Task: estimate the LAK on r2SCAN geometries result for an In atom (with a share of the trapped electrons; neighbours O at 2.08, 2.12, 2.17, 2.26 and 2.28 Å; nearest metal In at 2.71 Å; 2.68 Å from the defect) at interstitial H (charge -1; as a hydroxyl; nearest metals In at 2.4 Å, Ga at 2.6 Å, In at 2.6 Å, In at 2.7 Å and In at 2.8 Å) in amorphous ternary oxide containing indium and gallium in a mole ratio of 3 to 1 (remark: such values missed their lab check, which had only other elements; a learned potential made the glass; it may ionize in a larger cell; metals trap two of the electrons, and in HSE06 such forms are almost never as stable as charge +1).
Answer: quadrupole coupling constant C_Q of ¹¹⁵In -209 MHz and EFG asymmetry parameter η 0.28

Q: What does LAK on r2SCAN geometries give for an In atom (with a share of the trapped electrons; neighbours O at 2.17, 2.19, 2.19 and 2.36 Å; nearest metal In at 2.88 Å; 2.01 Å from the defect) at an O vacancy holding one H (charge -1; as H on metal; the missing O was bonded to 3 In; nearest metals In at 1.9 Å, In at 2.0 Å, In at 2.4 Å, In at 3.0 Å and Ga at 3.5 Å) in a-In–Ga–Zn–O with cation ratio In:Ga:Zn = 3:2:1 (remark: such values missed their lab check, which had only other elements; a learned potential made the glass; metals trap two of the electrons, and in HSE06 such forms are almost never as stable as charge +1)?
A: The quadrupole coupling constant C_Q of ¹¹⁵In is -250 MHz and the EFG asymmetry parameter η is 0.67.

Q: What does HSE06 on r2SCAN geometries give for an In atom (bonded to 7 O; to 6 O without the defect; 3.64 Å from the defect) at interstitial H (charge -1; as a hydroxyl; nearest metals In at 2.5 Å, In at 2.7 Å, In at 2.7 Å, In at 2.7 Å and In at 2.8 Å) in amorphous ternary oxide containing indium and gallium in a mole ratio of 2 to 1 (remark: such values missed their lab check, which had only other elements; a learned potential made the glass; metals trap two of the electrons, and in HSE06 such forms are almost never as stable as charge +1; includes a lasting rearrangement of the glass; the sign means little, as η is near 1)?
A: The quadrupole coupling constant C_Q of ¹¹⁵In is -168 MHz.

Q: What does HSE06 on r2SCAN geometries give for an In atom (bonded to 6 O at 2.09 to 2.30 Å) in a-In–Ga–Zn–O with cation ratio In:Ga:Zn = 2:3:1 (no defects, quench #6) (remark: such values missed their lab check, which had only other elements; a learned potential made the glass)?
A: The quadrupole coupling constant C_Q of ¹¹⁵In is 125 MHz.

Task: estimate the LAK on r2SCAN geometries result for an In atom (bonded to 5 O; 3.31 Å from the defect) at interstitial H (charge +1; as a hydroxyl; nearest metals Zn at 2.4 Å, Zn at 2.5 Å, Zn at 2.5 Å, In at 2.8 Å and Zn at 2.9 Å) in amorphous In-Zn oxide (In:Zn = 2:1) (remark: such values missed their lab check, which had only other elements; a learned potential made the glass).
Answer: quadrupole coupling constant C_Q of ¹¹⁵In -135 MHz

Task: estimate the LAK on r2SCAN geometries result for an In atom (bonded to 5 O and 1 H; to 6 O without the defect; 2.27 Å from the defect) at an O vacancy holding one H (charge -1; as H on metal; the missing O was bonded to 1 In and 3 Zn; nearest metals Zn at 1.9 Å, Zn at 2.0 Å, Zn at 2.1 Å, In at 2.6 Å and Zn at 3.1 Å) in amorphous In-Zn oxide (In:Zn = 1:5) (remark: such values missed their lab check, which had only other elements; a learned potential made the glass; metals trap two of the electrons, and in HSE06 such forms are almost never as stable as charge +1).
Answer: quadrupole coupling constant C_Q of ¹¹⁵In 218 MHz

Task: estimate the r²SCAN result for an In atom (bonded to 6 O at 2.09 to 2.36 Å) (the higher in coupling of 2 such) in amorphous In2O3 (defect-free, quenched sample 5) (remark: such values missed their lab check, which had only other elements; a learned potential made the glass).
Answer: quadrupole coupling constant C_Q of ¹¹⁵In 184 MHz and EFG asymmetry parameter η 0.61

Task: estimate the HSE06 on r2SCAN geometries result for an In atom (bonded to 6 O; 3.57 Å from the defect) at an O vacancy holding one H (charge +1; as H on metal; the missing O was bonded to 2 In, 1 Ga and 1 Zn; nearest metals Ga at 1.6 Å, Zn at 2.1 Å, In at 2.4 Å, In at 2.5 Å and Ga at 3.2 Å) in a-In–Ga–Zn–O with cation ratio In:Ga:Zn = 4:1:1 (remark: such values missed their lab check, which had only other elements; a learned potential made the glass).
Answer: quadrupole coupling constant C_Q of ¹¹⁵In -172 MHz

Q: What does LAK on r2SCAN geometries give for an In atom (bonded to 5 O and 1 H; to 6 O without the defect; 2.05 Å from the defect) at an O vacancy holding two H (charge 0; as two H on metals; the missing O was bonded to 3 In; nearest metals In at 2.0 Å, In at 2.1 Å, In at 2.2 Å, In at 3.3 Å and Zn at 3.3 Å) in amorphous ternary oxide containing indium and zinc in a mole ratio of 5 to 1 (remark: such values missed their lab check, which had only other elements; a learned potential made the glass)?
A: The quadrupole coupling constant C_Q of ¹¹⁵In is -167 MHz.

Q: What does HSE06 on r2SCAN geometries give for an In atom (bonded to 6 O at 2.12 to 2.30 Å) in a-In–Ga–Zn–O with cation ratio In:Ga:Zn = 5:1:6 (no defects, quench #5) (remark: such values missed their lab check, which had only other elements; a learned potential made the glass)?
A: The quadrupole coupling constant C_Q of ¹¹⁵In is 132 MHz.

Task: estimate the LAK on r2SCAN geometries result for an In atom (bonded to 5 O; 2.65 Å from the defect) at interstitial H (charge +1; as a hydroxyl; nearest metals Zn at 2.5 Å, In at 2.7 Å, Zn at 3.0 Å, Zn at 3.1 Å and Ga at 3.4 Å) in low-density a-InGaZnO4 (ρ = 5.24 g/cm³) (remark: such values missed their lab check, which had only other elements; a learned potential made the glass; includes a lasting rearrangement of the glass).
Answer: quadrupole coupling constant C_Q of ¹¹⁵In -195 MHz

Q: What does r²SCAN give for an In atom (bonded to 6 O at 2.08 to 2.32 Å) (the 3rd highest in coupling of 3 such) in a-In–Ga–Zn–O with cation ratio In:Ga:Zn = 3:1:1 (no defects, quench #5) (remark: such values missed their lab check, which had only other elements; a learned potential made the glass)?
A: The quadrupole coupling constant C_Q of ¹¹⁵In is -271 MHz and the EFG asymmetry parameter η is 0.78.